Computed values

DFT (r2SCAN) predicts that trigonal GeS2 (germanium disulphide) [P3121] has a mass per unit volume of 3.249 g/cc, a mean nearest-neighbour (NN) spacing of 2.231 Å, a length of lattice vector a of 5.876 Å, a unit-cell edge length c of 7.011 Å and a mean distance d_avg of the 2 nearest atoms from the S site of 2.235 Å. Experimentally, GeS2 (phase not stated) has a density of 2.94 g/cm³ (287 K).

MACE-MPA-0 (machine-learned potential) predicts that NbZr3SnO10 [R3m] has a bulk elastic modulus of 170 GPa.

DFT-PBEsol gives Sr2Pd2Ag [P4/mbm] (remark: without LO-TO splitting) an ω_max(Γ) of 167 cm^-1.

AM05 gives orthorhombic Ag2POF5 [Imm2] (remark: without LO-TO splitting) an ω_max(Γ) of 911 cm^-1.